Simulation summary

Compound & System & Theory & Remark & Electron affinity χ [eV] \\
\hline
ZnCdCl4 & ultrathin sheet, isotropic in-plane strain of +0.5% & HSE06 & - & 3.4 \\
GaBiS3 & ultrathin sheet & PBEsol & - & 4.3 \\
SnSSe & ultrathin sheet, uniaxial strain of +1.5% in the sheet plane, transverse to the shortest primitive vector & MS2 & - & 5.3 \\
BiSbSeTe2 & ultrathin sheet, ε = +3% along the shortest lattice translation, zero transverse strain & HSE06@PBE & - & 4.5 \\
NiRuCl6 & ultrathin sheet, isotropic in-plane strain of +0.5% & PBEsol & - & 5.9 \\
BiAs5Se2Te7 & ultrathin sheet & LAK & - & 4.4 \\
HfZrS4 & sheet, +1.5% biaxial strain in its plane & PBEsol & - & 5.2 \\
GaInSe2 & ultrathin sheet, isotropic in-plane strain of +4% & PBE+D3(BJ) & doubtful & 4.9 \\
GaInS2 & ultrathin sheet, at the lattice parameters of InGaSe2 & revPBE & - & 5.0 \\
BiTeCl & ultrathin sheet, uniaxial ε = -1.6% along the shortest lattice translation & PBE+D3 & doubtful & 4.1 \\
GeS & sheet, +0.5% biaxial strain in its plane & HSE06@PBE & - & 3.1 \\
PtS2 & ultrathin sheet & r²SCAN & - & 4.6 \\